DFT results

We ran r2SCAN on r2SCAN+rVV10 geometries on a surface In atom (bonded to 3 P, and to Ru of the adsorbate; 0.2 Å below the adsorbate-free surface's top heavy atom) beside reacted RuO4 (split into O3Ru (on In and P) and O (on In and P)) on bare InP(110) (coverage 0.68 per nm²) (remark: other products may be lower) and found that its Bader charge of In (ground state) is 0.79 e and its Bader charge of In (with the core hole, counting its charge) is 0.88 e.